Task: estimate the r²SCAN result for Mnᵢ migration in ZnO (path: the lowest for long-range travel, charge +2) (remark: a rival form or path lies close; not checked against measurements).
Answer: migration volume (positive if pressure raises the barrier) 1.5 Å³

Task: estimate the GGA-PBEsol result for Wᵢ migration in monoclinic HfO₂ (P2₁/c) (path: the lowest for long-range travel along one line, charge +2) (remark: a change of spin could lower the barrier; a rival form or path lies close; not checked against measurements).
Answer: migration volume (positive if pressure raises the barrier) 4.0 Å³, strain derivative of the migration barrier for biaxial strain in the (001) plane (tensile positive) -189 meV/% and strain derivative of the migration barrier for uniaxial stress along [100] (tensile strain positive) -7 meV/%

Q: What does r²SCAN give for vacancy-mediated S diffusion on the O sublattice in baddeleyite (ZrO₂) (path: the lowest for long-range travel within one plane, charge +2) (remark: a rival form or path lies close; not checked against measurements)?
A: The migration volume (positive if pressure raises the barrier) is 3.0 Å³, the strain derivative of the migration barrier for biaxial strain in the (001) plane (tensile positive) is 4 meV/% and the strain derivative of the migration barrier for uniaxial stress along [100] (tensile strain positive) is 46 meV/%.

Q: What does RPBE give for vacancy-mediated Ta diffusion on the Cu sublattice in Cu (path: the lowest for long-range travel) (remark: a rival form or path lies close; the same calculation in PBEsol missed its lab check)?
A: The migration volume (positive if pressure raises the barrier) is -0.5 Å³, the rate of change of the diffusion barrier with equibiaxial tensile strain in the (111) plane, lowest value over orientations is -27 meV/%, the maximum ∂E_m/∂ε_biax over orientations, (111) plane, tensile strain positive is 37 meV/%, the (∂E_m/∂ε)_min over orientations, uniaxial stress along [100], tension positive is -66 meV/% and the (∂E_m/∂ε)_max over orientations, uniaxial stress along [100], tension positive is 34 meV/%.